First-principles data

Calculations on the reaction Ir(MeCp)(chd)* → Ir(MeCp)* + chd* on Ir(111) precovered with 5.6 NH per nm² (1.61 nm² cell, chd: 1,3-cyclohexadiene) with rev-vdW-DF2 (remark: the layer has a lower arrangement that the search missed; the search may have missed a lower arrangement of the layer; a lower path, on which other bonds change too, may exist; DFT didn't follow the whole path) yield a Ir-C distance in the transition state (breaking bond) of 2.67 Å, a magnitude of the transition state's imaginary frequency (rigid slab) of 114 cm-1, a net Bader charge on the adsorbate in the transition state of 0.46 e and a zero-point correction to the forward barrier of -0.09 eV.